Calculated properties

KBrF6 in R-3m, electrons by HSE06 + SOC → Seebeck coefficient at 900 K (doping 1e+18 per cm³) -836 μV/K, Seebeck coefficient at 900 K (doping 1e+19 per cm³) -638 μV/K, Seebeck coefficient at 900 K (doping 1e+20 per cm³) -439 μV/K, Seebeck coefficient at 900 K (doping 1e+21 per cm³) -239 μV/K
Y₃ONS₂ in C2/m by r2SCAN meta-GGA → mean on site force constant (Y) 198 N/m, mean on site force constant (O) 169 N/m, mean on site force constant (N) 207 N/m, mean on site force constant (S) 107 N/m
CaLaCuSe₂S in Cmcm, positive charge carriers (holes) by r2SCAN + SOC → Seebeck coefficient at 900 K (doping 1e+18 per cm³) 767 μV/K, Seebeck coefficient at 900 K (doping 1e+19 per cm³) 574 μV/K, Seebeck coefficient at 900 K (doping 1e+20 per cm³) 378 μV/K, Seebeck coefficient at 900 K (doping 1e+21 per cm³) 192 μV/K
LaAlTe₂ in Pm, conduction electrons by r2SCAN + SOC (remark: The undoped crystal's own electrons and holes change the coefficient by 10 μV/K or more up to 10¹⁸ per cm³ at 600 K and up to 10¹⁹ at 900 K, and the second set's often at heavier doping and lower temperature too. Those values, of which some even have their sign reversed, hang on the gap, and on giving electrons and holes the same relaxation time. r2SCAN usually makes a gap too narrow. HSE06 gives these bands a gap of 0.56 eV) → highest power factor over relaxation time (with a coefficient of at least 100 microvolt per K, 300 K) 6.7 ×10¹⁰ W/(m K² s)
Zn₂TeSe in R3m by r2SCAN+rVV10 → isochoric specific heat at 298 K 0.283 J/(g K)
La3YSc4O12 in Pm, electrons by HSE06 + SOC → Seebeck coefficient at 300 K (doping 1e+18 per cm³) -570 μV/K, Seebeck coefficient at 300 K (doping 1e+19 per cm³) -372 μV/K, Seebeck coefficient at 300 K (doping 1e+20 per cm³) -185 μV/K, Seebeck coefficient at 300 K (doping 1e+21 per cm³) -57 μV/K
scheelite-type LuVO4 in I41/a, at 300 K by r2SCAN meta-GGA → median free path (heat carriers) 33 nm, median speed (heat carriers) 2.9 km/s, median lifetime (heat carriers) 9.4 ps
willemite (Zn₂SiO₄), conduction electrons by r2SCAN + SOC → Seebeck coefficient at 600 K (doping 1e+18 per cm³) -462 μV/K, Seebeck coefficient at 600 K (doping 1e+19 per cm³) -268 μV/K, Seebeck coefficient at 600 K (doping 1e+20 per cm³) -102 μV/K
Ag₂GeSeS₂ in Cmc2₁ by r2SCAN meta-GGA → nearest neighbours (Ge–S) 2.19 Å, nearest neighbours (Ge–Se) 2.42 Å, nearest neighbours (Ag–S) 2.52 Å
Ge-III by r2SCAN meta-GGA → largest longitudinal e 0.00 C/m², largest longitudinal d 0.0 pC/N, largest shear d 3.6 pC/N, size of hydrostatic d 0.0 pC/N, largest longitudinal g 0.0 mV m/N, largest thickness coupling k2 0.0 %
Sr₂Si₅N₈ in Pmn2₁ by r2SCAN meta-GGA → elastic constant (C11) 365 GPa, elastic constant (C12) 71.8 GPa, elastic constant (C13) 77.4 GPa, elastic constant (C22) 280 GPa, elastic constant (C23) 130 GPa, elastic constant (C33) 324 GPa
Ge₃Sb₂O₉ in P6₃/m, Sb 3d5/2 core level by HSE06 hybrid DFT → binding energy from the valence band top 525.69 eV
Ti₂GeC MAX phase by r2SCAN meta-GGA → rms displacement at 298 K (Ti, c) 0.056 Å, rms displacement at 298 K (Ti, perpendicular to c) 0.057 Å, rms displacement at 298 K (Ge, c) 0.056 Å, rms displacement at 298 K (Ge, perpendicular to c) 0.099 Å, rms displacement at 298 K (C, c) 0.066 Å, rms displacement at 298 K (C, perpendicular to c) 0.060 Å
PdSi₄P₄ in P1 by r2SCAN meta-GGA → mean on site force constant (Pd) 157 N/m, mean on site force constant (Si) 202 N/m, mean on site force constant (P) 209 N/m
Sc₂(CN₂)₃ in R-3c, positive charge carriers (holes) by r2SCAN + SOC → highest power factor over relaxation time (300 K) 40 ×10¹⁰ W/(m K² s), highest power factor over relaxation time (600 K) 46 ×10¹⁰ W/(m K² s), highest power factor over relaxation time (900 K) 44 ×10¹⁰ W/(m K² s)
K2AuAsS4 in P21/m by r2SCAN+rVV10 → rms displacement at 298 K (K, a) 0.190 Å, rms displacement at 298 K (K, b) 0.190 Å, rms displacement at 298 K (K, c) 0.151 Å, rms displacement at 298 K (Au, a) 0.167 Å, rms displacement at 298 K (Au, b) 0.167 Å, rms displacement at 298 K (Au, c) 0.147 Å